{"formula": "Sn3PbS3Se", "sg": "Pmmm", "xc": "r2SCAN", "average nearest-neighbor distance around Sn (CN = 6) [Å]": 2.941}
{"formula": "monoclinic PbSnSr2O6", "sg": "Cm", "xc": "HSE06", "average nearest-neighbor distance around Sn (CN = 6) [Å]": 2.094, "average nearest-neighbor distance around Pb (CN = 6) [Å]": 2.203}
{"formula": "monoclinic PbSn2Pd6Ca3", "sg": "C2/m", "xc": "PBEsol", "average nearest-neighbor distance around Sn (CN = 6) [Å]": 2.711, "average nearest-neighbor distance around Pb (CN = 6) [Å]": 2.769}
{"formula": "Ca3Sn2PbTe6", "sg": "C2/m", "xc": "HSE06", "average nearest-neighbor distance around Sn (CN = 6) [Å]": 3.187, "average nearest-neighbor distance around Pb (CN = 6) [Å]": 3.231}
{"formula": "monoclinic PbSnHf2O8", "sg": "C2", "xc": "r2SCAN", "average nearest-neighbor distance around Sn (CN = 6) [Å]": 2.110, "average nearest-neighbor distance around Pb (CN = 6) [Å]": 2.209}
{"formula": "Ag2SnPbBr6", "sg": "Cm", "xc": "PBEsol", "average nearest-neighbor distance around Sn (CN = 6) [Å]": 2.980, "average nearest-neighbor distance around Pb (CN = 6) [Å]": 3.028}
{"formula": "monoclinic Sn5Se6", "sg": "C2/m", "xc": "r2SCAN", "average nearest-neighbor distance around Sn (CN = 6) [Å]": 2.929}
{"formula": "orthorhombic Sn3TiO8", "sg": "C222", "xc": "r2SCAN", "average nearest-neighbor distance around Sn (CN = 6) [Å]": 2.061}